Computed values

Cd5HgS4Te2 (P1, No. 1), neutral vacancy on the sulfur sublattice (site 4 of 4), 24 atoms per supercell
functional: hybrid DFT (HSE06)
mean outward shift of the defect site's first shell of neighbours: -0.066 Å
largest shift of a host atom: 1.126 Å

Fe2CoPt5Ni2 (P2/m), neutral Co vacancy, 40-atom cell
functional: DFT (PBEsol)
mean outward shift of the defect site's first shell of neighbours: -0.010 Å
largest shift of a host atom: 0.089 Å

LiBa3Nb2O9 (P-3m1, No. 164), neutral vacancy on the oxygen sublattice (next to 2 Nb), 45 atoms per supercell
functional: DFT (r2SCAN)
mean outward shift of the defect site's first shell of neighbours: 0.192 Å
largest shift of a host atom: 0.504 Å

Sc3GaO6 (Cmc21, No. 36), neutral vacancy on the oxygen sublattice (site 3 of 4), 40 atoms per supercell
functional: hybrid DFT (HSE06)
mean outward shift of the defect site's first shell of neighbours: 0.024 Å
largest shift of a host atom: 0.073 Å

Li2TlGaSe4 (I-4, No. 82), neutral gallium-on-thallium antisite defect, 64 atoms per supercell
functional: hybrid DFT (HSE06)
mean outward shift of the defect site's first shell of neighbours: -0.219 Å
largest shift of a host atom: 0.221 Å

BaPtIn5 (P4/mmm, No. 123), neutral vacancy on the platinum sublattice, 28 atoms per supercell
functional: DFT (r2SCAN)
mean outward shift of the defect site's first shell of neighbours: -0.059 Å
largest shift of a host atom: 0.059 Å

Ag3PO4 (R3c), neutral Ag vacancy, 32-atom cell
functional: DFT (PBEsol)
mean outward shift of the defect site's first shell of neighbours: 0.168 Å
largest shift of a host atom: 0.207 Å

Ta3B2As (P63/mmc, No. 194), neutral boron-on-arsenic antisite defect, 36 atoms per supercell
functional: DFT (r2SCAN)
mean outward shift of the defect site's first shell of neighbours: -0.140 Å
largest shift of a host atom: 0.142 Å